SevenNet-l3i5 (machine-learned potential) run on Co₃Ni (R-3m) finished: volume per atom = 10.9 Å3/atom
HSE06 run on orthorhombic BiMnO₃ (001), 10.8 Å thin film finished: maximum spin magnetic moment on a single atom = 3.518 Bohr magnetons
r2SCAN run on TlCuF3 (I4/mcm), neutral Cu vacancy, 30-atom cell finished: mean radial shift ⟨Δr⟩ of the defect's first neighbours (negative if inward) = 0.379 Å, maximum atomic displacement in the host lattice = 0.579 Å
HSE06 run on rhombohedral SrUO₄ (remark: doubtful) finished: directionally averaged hole effective mass (harmonic mean) = 1.476 mₑ
HSE06 run on Mg₂CdTe₃ (Cc) finished: calculated bandgap = 2.65 eV
r2SCAN+D3(BJ) run on Mo₂P₃ (P-6m2), tellurium replacing phosphorus (TeP) (6-fold site), substitution level 1/21 finished: DOS near E_F (about ±0.4 eV) = 0.268 states/eV per atom
r2SCAN+rVV10 run on LiCrSe₂ (11-20) (R-3m), 7.3 Å thin film finished: EA = 4.68 eV
PBEsol run on GaAl4P4As (Imm2) (remark: without LO-TO splitting) finished: maximum zone-center phonon frequency (no LO-TO splitting) = 440 cm^-1
EAM (force field) run on Pt₇Cu₅ (P4mm) finished: elastic constant C44 = 86.06 GPa, Voigt-Reuss-Hill Poisson ratio ν_VRH = 0.368
PET-OMat-S (machine-learned potential) run on PdAu₃Sn₆ (P3m1) finished: VRH shear modulus G = 11.32 GPa, aggregate Young's modulus Y (VRH) = 32.14 GPa, elastic constant C11 = 79.48 GPa, elastic constant C12 = 64.84 GPa, elastic constant C13 = 55.07 GPa, elastic constant C33 = 94.14 GPa
PBEsol run on MnPdNi3 (Cm) finished: DOS near E_F (about ±0.4 eV) = 1.659 states/eV per atom, DOS spin polarization near E_F = -11.22 %, maximum spin magnetic moment on a single atom = 1.197 Bohr magnetons
PBEsol run on ZrMo2O8 (C2/c) finished: E_f = -2.44 eV per atom